Simulation summary

HfPt$_{4}$S$_{4}$Se$_{6}$ (space group C2/m, No. 12), Vac$_\text{Se}^{0}$ defect (site 3 of 3), 30 atoms/cell | r²SCAN+D3(BJ) | average nearest-neighbor outward relaxation at the defect site 0.044 angstrom | largest displacement of a host atom 0.214 angstrom
Cd2OSe (space group Pnma), (100) surface, 9.0 Å film | PBEsol+D3 (remark: doubtful: it includes the strain energy of another functional's geometry) | surface energy γ 0.70 J/m²
Sr2Ni3 (space group Cmce), (110) surface, 6.7 Å film | PBEsol | DOS near E$_{F}$ (about ±0.4 eV) 1.159 states/eV per atom
ordered SnS$_{0.2}$Te$_{0.8}$ (space group R$\bar{3}$m, No. 166), (11$\bar{2}$0) surface, 4.4 Å slab | HSE06 | ionization potential (IP) 4.89 eV